First-principles data

scalar-relativistic ωB97M-V gives an isolated pair of neutral O and Ta atoms (lowest electronic state found, head-on collision, by centre-of-mass energy) (remark: not checked against measurements; lacks spin-orbit coupling, which matters here) a distance of closest approach (at 1 eV) of 1.296 Å, a distance of closest approach (at 3 eV) of 1.267 Å, a distance of closest approach (at 10 eV) of 1.190 Å, a distance of closest approach (at 30 eV) of 1.058 Å and a distance of closest approach (at 100 eV) of 0.862 Å.

HSE06 on r²SCAN+rVV10 geometries predicts that wurtzite-structure AlN with 33.3% of its cation sites occupied by In ((0001) film at +2% biaxial strain, one quasi-random Al32In16N48 cell, uniform polarization reversal through the layered hexagonal structure) has a calculated band gap (at the transition state) of 2.8 eV.

DFT (r2SCAN) gives a Zn atom (bonded to 4 O; 3.87 Å from the defect) at interstitial H (charge +1; as a hydroxyl; nearest metals Ga at 2.3 Å, Ga at 2.5 Å, Ga at 2.6 Å, In at 2.7 Å and In at 3.5 Å) in amorphous 2:2:1 indium-gallium-zinc oxide (remark: not checked against measurements; a learned potential made the glass; includes a lasting rearrangement of the glass; without the cell's charged background, about 0.2 eV higher per unit of positive charge; with the core hole its sign may differ) an initial-state Zn 1s binding-energy shift (relative to its element's mean in the defect-free film) of 0.35 eV and an initial-state Zn 1s binding-energy shift (relative to the same atom without the defect) of -0.01 eV.

r²SCAN molecular dynamics predicts that a recoiling C atom in SiC (F-43m) (bonded to 4 Si, 184-atom cell at 0 K, kicked about 3° off [100], 52° from pointing at a bonded neighbour, on a line that passes 0.2 Å from the C atom 4.3 Å ahead, one trajectory after a recoil of 18.8 eV) has a kinetic energy of the struck atom (at 2.59 fs) of 16.53 eV, a kinetic energy of the struck atom (at 3.24 fs) of 15.45 eV, a kinetic energy of the struck atom (at 5.26 fs) of 11.94 eV, a kinetic energy of the struck atom (at 7.49 fs) of 8.89 eV, a kinetic energy of the struck atom (at 10.99 fs) of 6.73 eV and a kinetic energy of the struck atom (at 16.26 fs) of 4.85 eV.

DFT (r2SCAN) gives an O atom (bonded to 4 In; 3.03 Å from the defect) at an O vacancy holding one H (charge -1; as H on metal; the missing O was bonded to 3 In; nearest metals In at 2.1 Å, In at 2.4 Å, In at 2.5 Å, In at 3.2 Å and In at 3.6 Å) in amorphous In2O3 (remark: such values missed their lab check; a learned potential made the glass; it may ionize in a larger cell; metals trap two of the electrons, and in HSE06 such forms are almost never as stable as charge +1; includes a lasting rearrangement of the glass) a quadrupole coupling C_Q of ¹⁷O of -2.81 MHz and a field-gradient asymmetry η of 0.19.

r²SCAN+rVV10 gives the etch step (*N)2(*NH)SiF + CH2F2(g) → (*N)2SiF2 + *NH(CH2F) (CH2F2 breaking the Si-N back bond (to *NH)) on Si3N4(0001) (β phase) covered by NH2 at 6.0 per nm² and NH at 6.0 per nm² (1.50 nm² cell) (remark: this method missed its lab check on barriers; other bonds change too) a reverse barrier of 1.85 eV.

rev-vdW-DF2 gives the reaction Al(acac)(CH3)2* → Al(CH3)2* + acac* on Al-terminated θ-CuAl2(001) (acac: acetylacetonate) a Al-O distance in the transition state (breaking bond) of 3.06 Å, a magnitude of the transition state's imaginary frequency (rigid slab) of 40 cm-1, a net Bader charge on the adsorbate in the transition state of -2.26 e and a zero-point correction to the forward barrier of -0.04 eV.

DFT (r2SCAN) gives a Zn atom (bonded to 4 O; 3.89 Å from the defect) at an O vacancy holding one H (charge -1; as H on metal; the missing O was bonded to 2 In, 1 Ga and 1 Zn; nearest metals Ga at 1.8 Å, Zn at 1.9 Å, In at 2.3 Å, In at 3.5 Å and In at 3.6 Å) in amorphous InGaZnO4 generated with a cooling rate of 270 K/ps (remark: such values missed their lab check; a learned potential made the glass; metals trap two of the electrons, and in HSE06 such forms are almost never as stable as charge +1; includes a lasting rearrangement of the glass) a quadrupole coupling C_Q of ⁶⁷Zn of 20.4 MHz and a field-gradient asymmetry η of 0.31.

CCSD(T)//PBE0-D3(BJ) predicts that the gas-phase reaction Ti(OMe)4(PH3) → Ti(OMe)4 + PH3 (remark: not checked against measurements; a ligand is only loosely held) has a bond dissociation enthalpy at 298 K of 11.0 kJ/mol.

B2GP-PLYP-D3(BJ)//ωB97X-D3(BJ) predicts that the gas-phase ion-pair formation e⁻ + SiI(OMe) → Si(OMe)⁺ + I⁻ + e⁻ (remark: not checked against measurements) has a thermochemical threshold energy at 0 K of 6.38 eV.

HSE06 on r²SCAN geometries predicts that a Zn atom (bonded to 4 O; 2.56 Å from the defect) at interstitial H (charge -1; as a hydroxyl; nearest metals Zn at 2.6 Å, In at 2.6 Å, Zn at 3.0 Å, In at 3.0 Å and In at 3.2 Å) in amorphous 5:1:3 indium-gallium-zinc oxide (remark: such values missed their lab check; a learned potential made the glass; it may ionize in a larger cell; metals trap two of the electrons, and in HSE06 such forms are almost never as stable as charge +1; includes a lasting rearrangement of the glass) has a quadrupole coupling C_Q of ⁶⁷Zn of -13.7 MHz.

PBEsol ΔSCF on r²SCAN+rVV10 geometries gives a surface Mo atom (bonded to 10 Mo, and to Cl of the adsorbate; 0.1 Å above the adsorbate-free surface's top heavy atom; one of 3 alike) beside intact adsorbed SiHCl3 on clean Mo(110) surface (coverage 0.89 per nm²) (remark: its lab check passed, but had no case like this; at best metastable, as a reacted form is lower) a core-level Mo 3d5/2 binding energy (from the Fermi level, calibrated to one measured line) of 227.73 eV and a core-level Mo 3d5/2 binding-energy shift (relative to the substrate's own line) of -0.17 eV.

PBEsol on r²SCAN+rVV10 geometries gives a vacuum-separated ZrO2 (101) slab containing 8 cation planes and constructed from the tetragonal structure (space group P42/nmc) (indexed on a 3.6 × 3.6 × 5.2 Å cell, with 4 H2O taken up on each face per 45 Å² cell) (remark: the same calculation in r2SCAN+rVV10 missed its lab check) a surface energy (mean of both faces, relative to the crystal and free H2O at 0 K) of -0.3 J/m² and an energy change from the bare film (per H2O taken up, negative if favorable) of -1.083 eV.

CCSD(T)//ωB97X-D3(BJ) predicts that the gas-phase ion-pair formation e⁻ + AlMe2(GeH3) → AlMe2⁺ + GeH3⁻ + e⁻ (remark: not checked against measurements) has a thermochemical threshold energy at 0 K of 7.59 eV.

DFT (r2SCAN) predicts that an In atom (bonded to 6 O at 2.15 to 2.22 Å) in In-Zn-O in the amorphous phase (In:Zn at. ratio 1:3) (defect-free, quenched sample 1) (remark: such values missed their lab check, which had only other elements; a learned potential made the glass) has a quadrupole coupling C_Q of ¹¹⁵In of 78 MHz and a field-gradient asymmetry η of 0.32.

hybrid DFT (HSE06) gives O vacancy near the amorphous HfO2/amorphous InGaZnO4 interface (0.8 Å into the amorphous HfO2 from interface 1, at a site bonded to 1 Ga + 2 Hf + 1 Zn) (remark: one site in one model; one charge is only metastable; includes a wider rearrangement of the stack; not converged with the cell's size; this method missed its lab check; includes rebonding) a vertical level above valence band of amorphous InGaZnO4 (charge 0 to +1) of 1.37 eV, a relaxation energy after the vertical transition (charge 0 to +1) of 1.89 eV and a mass-weighted displacement ΔQ between the charge states (+1/0) of 23.1 amu^½ Å.